Calculated properties

With PBEsol, we obtain for BaGa2MgZn in I-4m2, tetragonal a C33 of 77.26 GPa, a C44 of 39.12 GPa, an orientationally averaged unscreened plasma frequency of 4.787 eV, a Drude ħω_p (ab-plane component) of 4.472 eV, an unscreened plasma frequency along c of 5.364 eV and a (ρλ)_avg over directions of 15.70 10⁻¹⁶ Ω m².
Calculations on BaGe2PdSi in I4mm, tetragonal with PBEsol yield a C33 of 134.7 GPa, a C44 of 53.00 GPa, a Poisson's ratio νH in the Hill approximation of 0.275, a polycrystalline longitudinal sound velocity of 4.606 km/s, a transverse wave speed cT in a polycrystalline solid of 2.565 km/s and a ΘD (elastic) of 311.0 K.